First-principles data

- Mo4NiC2 (I4/mmm), (001) surface, slab: large: RPBE hydrogen adsorption energy calculated with the RPBE functional 0.24 eV, *CO adsorption energy ΔE from RPBE -0.97 eV, RPBE ΔΔE_ads (H − CO) 1.21 eV
- Nb5Se4 (I4/m), (110) surface, slab: large: RPBE hydrogen adsorption energy calculated with the RPBE functional 0.26 eV, *OH adsorption energy ΔE from RPBE -0.55 eV, RPBE ΔΔE_ads (H − OH) 0.81 eV
- Pd4InAl (Pmn21), (120) surface: RPBE hydrogen adsorption energy calculated with the RPBE functional -0.34 eV
- tetragonal FeMnSb (001) surface (P4/nmm, tetragonal), slab: large: RPBE hydrogen adsorption energy calculated with the RPBE functional 0.35 eV, *CO adsorption energy ΔE from RPBE -0.68 eV, RPBE ΔΔE_ads (H − CO) 1.03 eV
- tetragonal Pd4Mg3P (001) surface (P4/nmm, tetragonal): RPBE hydrogen adsorption energy calculated with the RPBE functional 0.10 eV
- monoclinic InCuS2 (010) surface (Cm, monoclinic): RPBE hydrogen adsorption energy calculated with the RPBE functional 0.10 eV
- hexagonal Co6LiGe6 (10-11) surface (P6/mmm, hexagonal): RPBE hydrogen adsorption energy calculated with the RPBE functional -0.55 eV, *OH adsorption energy ΔE from RPBE -0.41 eV, RPBE ΔΔE_ads (H − OH) -0.13 eV
- monoclinic SnRh2As (010) surface (P2_1/c, monoclinic), slab: large: RPBE hydrogen adsorption energy calculated with the RPBE functional -0.18 eV
- tetragonal AgMo4B4Sb (001) surface (I-42m, tetragonal), slab: large: RPBE hydrogen adsorption energy calculated with the RPBE functional 0.85 eV
- Os3Ge3As4 (Im-3m): RPBE hydrogen adsorption energy calculated with the RPBE functional -0.08 eV
- Pt8Cu7In3 (Cmmm), (331) surface: RPBE hydrogen adsorption energy calculated with the RPBE functional -0.43 eV
- Ni2RuRe3O12 (Cmmm), (010) surface: RPBE hydrogen adsorption energy calculated with the RPBE functional -0.62 eV, *OH adsorption energy ΔE from RPBE -0.04 eV, RPBE ΔΔE_ads (H − OH) -0.57 eV
- Ba3Nb2O7 (I4/mmm), (001) surface, slab: large: RPBE hydrogen adsorption energy calculated with the RPBE functional -0.11 eV
- tetragonal Fe2LaSi2 (001) surface (I4/mmm, tetragonal): RPBE hydrogen adsorption energy calculated with the RPBE functional -0.19 eV, *CH3 adsorption energy ΔE from RPBE 0.67 eV, RPBE ΔΔE_ads (H − CH3) -0.85 eV
- cubic In4Cd4Pd4IrLi3 (110) surface (Fm-3m, cubic): RPBE (remark: relaxed again to a volume 8% larger than its try's) hydrogen adsorption energy calculated with the RPBE functional -0.62 eV, *CH3 adsorption energy ΔE from RPBE 0.76 eV, RPBE ΔΔE_ads (H − CH3) -1.37 eV
- orthorhombic Mn2C (011) surface (Pnnm, orthorhombic), slab: large: RPBE hydrogen adsorption energy calculated with the RPBE functional -0.31 eV